- intermetallic Pt₂Al₃ in P3̄m1, free-standing 0.63 nm thick (01-12) film, 9 atomic layers: RPBE on rescaled r²SCAN geometries (remark: this method missed its lab check on elements' work functions) work function 4.33 eV